When Hf0.5Zr0.5O2 (polar orthorhombic Pca2₁) doped with Pr on 6.25% of the cation sublattice and charge-balanced by vacancies on 1.56% of O sites (zero external stress, single Hf15Zr15Pr2O63 SQS cell, concerted ferroelectric switching by O migration across the cation layers via Pbcm) is calculated with r²SCAN+rVV10 (remark: this method missed its lab check; real films switch at far lower fields), the Ec,int from the path's maximum slope, forward direction is 16.6 MV/cm and the intrinsic coercive field from the maximum slope of the switching path, backward is 15.7 MV/cm.